First-principles data

With r²SCAN, we obtain for a (1 1 1)-oriented surface of LaCuGe2 in Cmcm, no. 63 an E_surf of 1.00 J/m2. Calculations on AlTiN2 in P4/mmm with r2SCAN+DMFT at 600 K with no U on the anions, paramagnetic, from the conductivity under 0.5 eV yield a DMFT plasma frequency from the optical conductivity below 0.5 eV of 5.38 eV. With r2SCAN, from the optical spectrum, we obtain for CaSc3AsSe3 in Pm-3m, no. 221 a conduction-electron plasma energy of 4.25 eV. With r²SCAN, we obtain for LiTi4N5 in C2/m, no. 12 a theoretical density of 4.78 g cm⁻³, a formation energy ΔEcp relative to the most competing phases of 8 meV per atom, a cohesive energy (E_coh) of 6.21 eV per atom and a density of states at the Fermi level of 0.29 per eV per atom. Calculations on VSiO3 in C2/c, no. 15 with r2SCAN+U (remark: without scattering by spins) yield a lattice thermal conductivity along the a axis at room temperature from the Boltzmann transport equation with r2SCAN+U of 18.20 W/m·K, a b-axis κL at room temperature from the phonon BTE with r2SCAN+U of 16.81 W/m·K, a κL along c at room temperature (r2SCAN+U, phonon BTE) of 23.83 W/m·K, a lattice thermal conductivity along the most conductive direction at room temperature (BTE, r2SCAN+U) of 25.97 W/m·K and an average lattice thermal conductivity of the isotopically pure crystal at room temperature (BTE, r2SCAN+U) of 20.05 W/m·K. Calculations on stannite copper zinc silicon sulfide in I-42m, no. 121 with r²SCAN yield a high-frequency dielectric constant of 6.76, a lowest optical phonon frequency ω_opt(Γ) of 85 cm-1, a highest zone-centre phonon wavenumber with the longitudinal-optical (LO) correction of 531 cm-1 and an average frequency ω_avg of the polar lattice vibrations of 186 cm-1. With HSE06, we obtain for Ga2BiP in I-42d, no. 122 a computed electronic band gap of 0.55 eV. With r²SCAN, we obtain for ZrMoAl in Amm2, no. 38 a root-mean-square band velocity at EF of 2.04 10⁵ m/s, an ωp (E ∥ a) of 2.20 eV, a plasma frequency along the b axis of 2.35 eV and an ωp (E ∥ c) of 2.34 eV. With r2SCANh, of the electrons alone, at long wavelengths, we obtain for BeCdGe2P4 in I-4, no. 82 a linear birefringence of 0.051 and a refractive index of 3.109. Calculations on Zn2Ge3O8 in P4332, no. 212 (gap: own) with MPB, on r2SCAN yield a short-wavelength limit of anomalous group-velocity dispersion in a waveguide of 698 nm. Calculations on β-digallium triselenide with r²SCAN yield a magnetic moment per atom of 0.00 μ_B/atom. Calculations on rubidium ozonide in P21, no. 4 with r2SCAN+rVV10 yield a theoretical density of 3.28 g cm⁻³, a formation energy ΔEcp relative to the most competing phases of 43 meV per atom and a cohesive energy (E_coh) of 3.03 eV per atom.